DFT results

Within r2SCAN meta-GGA, the point defect Ag_Au in Sr3Au2 (R-3) (site fraction 1/12) is found to have a DOS near E_F (about ±0.4 eV) of 0.668 states/eV per atom.
Within r2SCAN+D3(BJ), La2Rh2Au(100) surface (P4/mbm) (d_slab = 7.4 Å) is found to have a γ_surf of 1.44 J m-2.
Within PET-OMat-S (machine-learned potential), CoAgAl2 (Fm-3m) is found to have a Hill-averaged shear modulus G_H of 39.71 GPa, a polycrystalline Young's modulus (Hill) of 108.0 GPa, an elastic stiffness constant C11 of 151.4 GPa, an elastic stiffness constant C12 of 118.0 GPa, an elastic stiffness constant C44 of 70.00 GPa and a ν_H of 0.360.
double perovskite La2MnNiO6(010) surface (P21/c) (d_slab = 5.4 Å) was studied in DFT (PBEsol), where its magnetization M equals 0.50 Bohr magnetons per atom.
YZnSn2(100) surface (P4/nmm) (d_slab = 8.6 Å) was studied in HSEsol, where its calculated VBM–CBM gap equals 0.00 eV.
The point defect V_Pd⁰ (next to 2 Al, 2 Hf and 8 Pd) in HfPd6Al (P4/mmm) (32 atoms/cell) was studied in r2SCAN meta-GGA, where its DOS near E_F (about ±0.4 eV) equals 0.342 states/eV per atom.
The point defect V_Cd⁰ (site 3 of 7) in Cd7ZnS5Se3 (P3m1) (vs. pure elements, 48 atoms/cell) was studied in DFT (PBEsol), where its energy of formation equals 3.87 eV.
Rh2Co3Ni(11-20) surface (P3m1) (d_slab = 3.9 Å) was studied in vdW-DF-cx, where its DOS near E_F (about ±0.2 eV) equals 1.711 states/eV per atom, its spin polarization ratio near the Fermi energy equals -31.51 % and its maximum site-projected spin moment equals 1.938 Bohr magnetons.
The point defect V_Al⁰ (site 1 of 4) in Ga2Al4P3As3 (Pm) (24 atoms/cell) was studied in DFT (PBEsol) (remark: doubtful), where its net spin magnetic moment per cell equals 0.057 Bohr magnetons and its maximum site-projected spin moment equals 0.009 Bohr magnetons.
Within DFT (PBEsol), Mg2CdHgSe4(010) surface (Cm) (d_slab = 4.3 Å) is found to have an electron affinity of 3.81 eV.
Within DFT-LDA, a (001) film of Au5Zn2Ga2 (slab thickness of about 10 Å, indexed in the ordered cell, Au atoms nearest the surface replaced with Cu) is found to have a DOS near E_F (about ±0.2 eV) of 0.269 states/eV per atom.
Within DFT (PBEsol), the (0001) surface of Ba3RhC3N3 (P63/m) (5.7 Å film) is found to have an electron affinity of 1.70 eV.